Simulation summary

formula; space group; system; expt.; functional; remark; result
W2MoSiC4; P3m1, no. 156; -1% biaxial strain in the (0001) plane; -; r2SCAN-L; -; density of states within about 0.4 eV of the Fermi energy 0.507 states/eV per atom
Hf2SnS4Se2; P3m1, no. 156; at 2 GPa; -; r2SCAN+rVV10; -; average volume per atom 22.3 A^3/atom
Zn3CuS4; P-43m; -; -; HSEsol; -; density of states within about 0.2 eV of the Fermi energy 0.443 states/eV per atom
Sc6AlGaO; P4/nmm; -; -; SCAN; doubtful: it includes the strain energy of another functional's geometry; ΔE_f -1.02 eV atom⁻¹
Sr2HfBiO6; P21/c, no. 14; -; -; SCAN; -; density of states within about 0.4 eV of the Fermi energy 0.211 states/eV per atom
ScBiO4; Cmmm; +1% biaxial strain in the (010) plane; -; LDA; -; "energy relative to the unstrained structure 3.642 meV per atom; direction-averaged in-plane stress σ_ip (positive for tension) 4.558 GPa"
La2RhCuGe4; Amm2, no. 38; -; -; SevenNet-0 (machine-learned potential); without LO-TO splitting; highest Γ-point phonon frequency 227 cm-1
RhPdIn2; Fm-3m, no. 225; -; -; GGA-PBEsol; -; ΔE_f -0.46 eV atom⁻¹
V3Co2Pt; P4/mmm, no. 123; -; -; r²SCAN; -; "calculated density 10.46 g/cm³; average distance from each atom to its closest neighbor 2.528 Å; lattice parameter along the a axis 2.623 Å; c-axis lattice parameter 10.75 Å; Co-site bond length averaged over the 12 nearest neighbours 2.547 Å"
ZnO; P63mc, no. 186; -; ZnO (phase not stated): band gap 3.2 eV (probably optical gap); HSE; -; calculated band gap E_g 2.40 eV
RhMn; Pm-3m, no. 221; -; -; r²SCAN; -; bulk elastic modulus 182 GPa
ordered Ag2Si0.5Ge0.5S3; Cm, no. 8; at 2 GPa; -; LDA; -; hole effective mass (harmonic mean over directions) 0.887 m₀